DFT results

| crystal | symmetry | case | theory | remark | result | measured |
|---|---|---|---|---|---|---|
| Al4P3As | Amm2 | neutral Al vacancy (next to 4 P), under -1.2% of biaxial strain in the (001) plane, 32-atom cell | LDA | - | average nearest-neighbor outward relaxation at the defect site -0.126 Å; maximum atomic displacement in the host lattice 0.165 Å | - |
| Al2AsSb | R3m | Be substituting for Al (next to 1 As and 3 Sb), 1 in 14 | PBEsol | - | cell parameter a 4.136 Å; cell parameter along the c axis 20.60 Å; mean distance between the dopant and its 4 nearest neighbours 2.374 Å; per-atom volume change ΔV/V_0 -2.343 % | - |
| SrTaNO2 | C2/m | - | r2SCAN | - | calculated widest band gap in the vicinity of the Fermi level 1.511 eV; calculated occupied-unoccupied gap 1.511 eV | SrTaNO2 (perovskite, I4/mcm): optical gap = 2.1 eV (powder, 298 K, diffuse reflectance onset) |
| MgO | Fm-3m | (110) surface, 8.8 Å film | PBEsol | doubtful: it includes the strain energy of another functional's geometry | γ_surf 2.3 J/m² | MgO (Fm-3m): mean surface energy = 1 J/m² (298 K, in vacuum or inert gas) |
| NbMoWS6 | P1 | 2D sheet, 1-layer | PBE+D3(BJ) | - | electron work function 5.9 eV | - |
| Ti4CN3 | R-3m | Cl-for-C substitution (Cl_{C}), 1 out of 4 | PBEsol | - | energy of substitution 1.7 eV | - |
| FeCoNi | I4mm | Al substituting for Co, 1 in 9 | PBEsol | - | cell parameter a 2.459 Å; cell parameter along the c axis 10.64 Å; mean distance between the dopant and its 12 nearest neighbours 2.503 Å; per-atom volume change ΔV/V_0 0.469 % | - |
| orthorhombic ZnGeN2 | - | (100)-oriented surface, t_film = 10.9 Å | LDA | doubtful: it includes the strain energy of another functional's geometry | γ_surf 2.1 J/m² | - |